DFT results

the As_Si defect at film site 11 of Si/a-Ti0.50Si0.50 interface sample 6 (coordination environment: 5 Ti, 2 Si) was studied in HSE06 + SOC, where its segregation energy from the bulk equals -0.29 eV and its shift of the electron barrier equals -0.009 eV.
the O–Si(IV)–O route for oxygen transport in non-crystalline SiO2 (structure C, around site 60, 131° and 129° Si–O–Si linkages) was studied in r2SCAN (CP2K, relaxed, arrangements: 3, test path: True), where its migration barrier equals 2.38 eV.
P for Ge in plane 2 (site 3, with 2 Ge and 2 Si as neighbours) at a contact of amorphous Ti0.50(Si,Ge)0.50 on Si0.5Ge0.5, sample 9 was studied in a tunnelling model on HSE06 + SOC, where its log10 of the contact resistivity in Ω cm² equals -9.13.
the insertion of Al(CH3) into the H3Si–NH2 bond was studied in CCSD(T) (Psi4, basis: cc-pV(T+d)Z), where its reaction energy equals -160.77 kJ/mol.
a Σ = 19 (331) rhodium grain boundary with a substitutional fluorine solute on the expanded site was studied in r²SCAN, where its segregation energy per defect equals -2.41 eV, its boundary energy equals -1.19 J/m², its excess volume equals 0.903 Å and its specific resistance equals 0.597 fΩ m².
Within r²SCAN, Si-site Al at the junction of amorphous Co0.50Si0.50 with Si (sample no. 1, layer 1, site no. 2, local environment: 3 Co, 4 Si) is found to have a volume added by the dopant of -0.409 Å³, an energy left once the dopant is taken out of -0.00017 eV and a volume change left once the dopant is taken out, in size of 0.025 Å³.
Within CCSD(T) at the basis limit, the insertion of GeH(NH2) into the H3Si–GeH3 bond is found to have an insertion barrier of 67.82 kJ/mol and a reaction energy of -94.05 kJ/mol.
silicon contacted by amorphous Ti0.50Si0.50 (sample 15) with Sb in place of Si at site 4 of plane 3 (4 neighboring Si atoms) was studied in r2SCAN (VASP, relaxed), where its segregation energy from the bulk equals -0.66 eV, its shift of the electron barrier equals -0.449 eV and its volume added by the dopant equals 8.61 Å³.